Relaxed structures from a DFT study of the reaction HCl* → Cl* + H* on Si-terminated PtSi(011) (axes b < a < c) precovered with 10.1 F per nm²

They can include metastable forms and reference structures, such as a clean host or a free molecule. Learned potentials proposed many of the starting structures, and made any amorphous part.

A slab (F16Pt48Si48), relaxed in rev-vdW-DF2 with the first 48 atoms held:
112
Lattice="13.2958 0 0 -5.9615 11.8844 0 0 0 25" pbc="T T F"
Si 6.135 1.099 6
Si 12.101 1.52 6
Si 1.321 4.07 6
Si 7.286 4.491 6
Si -3.494 7.041 6
Si 2.472 7.462 6
Si 4.988 10.012 6
Si -2.342 10.433 6
Pt 3.877 0.831 6.859
Pt 8.06 2.352 6.859
Pt -0.938 3.802 6.859
Pt 3.245 5.323 6.859
Pt 7.544 6.773 6.859
Pt -1.569 8.294 6.859
Pt 2.729 9.744 6.859
Pt 6.912 11.265 6.859
Pt 10.164 0.376 7.21
Pt 1.167 1.826 7.21
Pt 5.35 3.347 7.21
Pt 9.648 4.797 7.21
Pt 0.535 6.318 7.21
Pt 4.834 7.768 7.21
Pt -4.279 9.289 7.21
Pt 0.019 10.739 7.21
Si 7.906 0.108 8.069
Si 10.422 2.658 8.069
Si 3.091 3.079 8.069
Si 5.607 5.629 8.069
Si -1.723 6.051 8.069
Si 0.793 8.601 8.069
Si 6.758 9.022 8.069
Si -4.021 11.572 8.069
Si 4.608 0.151 9.099
Si 7.124 2.701 9.099
Si -0.206 3.122 9.099
Si 2.31 5.672 9.099
Si 8.275 6.093 9.099
Si -2.505 8.643 9.099
Si 3.461 9.065 9.099
Si 5.977 11.615 9.099
Pt 0.567 0.984 9.958
Pt 4.866 2.433 9.958
Pt 9.049 3.955 9.958
Pt 0.051 5.405 9.958
Pt 4.234 6.926 9.958
Pt 8.533 8.376 9.958
Pt -0.58 9.897 9.958
Pt 3.719 11.347 9.958
Pt 6.941 0.473 10.222
Pt 2.146 3.412 10.218
Pt 6.397 4.916 10.226
Pt -3.259 10.846 10.233
Pt 11.15 1.991 10.302
Pt -2.717 6.425 10.278
Pt 5.797 9.363 10.28
Pt 1.501 7.906 10.353
Si 4.141 4.632 11.022
Si 2.921 1.247 11.077
Si 8.843 1.752 11.093
Si -2.027 4.31 11.102
Si 6.574 7.219 11.088
Si -0.802 7.739 11.11
Si 1.674 10.212 11.082
Si 7.818 10.519 11.068
Si 0.656 4.445 12.132
Si 12.685 1.145 12.247
Si 3.094 7.047 12.241
Si 4.325 10.438 12.243
Si 5.408 1.57 12.318
Si 9.081 7.557 12.315
Pt 1.447 2.191 12.745
Pt 5.6 3.821 12.937
Pt 2.898 4.799 12.942
Pt 9.715 5.17 12.859
Pt 5.06 8.2 12.874
Pt 0.307 11.261 12.854
Pt 10.331 0.871 12.979
Pt 0.688 6.734 13.017
Pt 3.588 0.254 13.115
Pt -1.308 3.372 13.14
Pt -1.909 7.819 13.1
Pt 6.692 10.801 13.058
Pt 7.744 1.97 13.211
Pt 7.185 6.354 13.2
Pt 2.362 9.285 13.188
Pt -3.917 9.768 13.315
Si -1.457 10.003 13.874
Si 1.303 0.149 14.001
Si 2.42 11.566 14.022
Si 7.732 4.278 14.091
Si 9.902 2.952 14.194
Si -0.648 5.328 14.437
Si 5.566 6.904 14.759
Si 4.432 3.826 14.935
Si 1.573 7.885 14.951
F 2.918 3.655 15.444
F -1.792 5.997 15.357
Si -4.541 9.133 15.468
F -1.25 10.006 15.468
F 1.01 0.402 15.558
F 0.332 4.721 15.558
F 4.744 5.448 15.565
F 2.505 11.628 15.621
F 7.636 4.244 15.702
F 2.7 7.05 15.739
F 8.806 7.562 15.746
F 7.238 9.589 15.73
F 9.949 2.91 15.794
F 5.203 2.953 16.02
F 0.532 8.204 16.106
F 5.698 7.553 16.197
F -3.693 9.806 16.623
